Simulation summary

HSE06 gives Fe replacing Zr ($\mathrm{Fe_{Zr}}$) in monoclinic zirconium(IV) oxide (charge +1, spin 5/2, about C1 symmetry, nucleus: Zr with 7 O at 2.04 to 2.29 Å, 3.15 Å from the atom with the most spin) (remark: hardly checked against measurements for such a metal; the isotropic part is numerically unsure by about 3 MHz; the isotropic part lacks core polarization) an A(⁹¹Zr) principal value (smallest in magnitude) of -1.92 MHz, an A(⁹¹Zr) principal value (middle in magnitude) of -2.45 MHz and an A(⁹¹Zr) principal value (largest in magnitude) of -3.75 MHz.